Crystal  Symmetry  Case  Theory  Remark  Result
Ge2 Sb1 Sc1 Te5  P3m1, No. 156  ε_biax = -2.4% in the (0001) plane  rev-vdW-DF2  doubtful: the gap is so narrow that the bands may be inverted  average electron effective mass 0.55 m0
InBN2  Pmn21  -  MACE-MPA-0+D3(BJ) (machine-learned potential)  -  incompressibility 204 GPa
cadmium lithium germanide Cd2LiGe  F-43m, No. 216  at 3 gigapascals  DFT-PBE  -  atomic volume 19 Å^3/atom
Cd1 Se1 Sn1 Te1  Cm, No. 8  -  DFT-PBE  -  density 6.198 g/cm³; mean NN distance 2.874 Å; cell length a 7.873 Å; b-axis length 4.221 Å; c-axis lattice parameter 14.20 Å; β angle of the conventional unit cell 96.16 degrees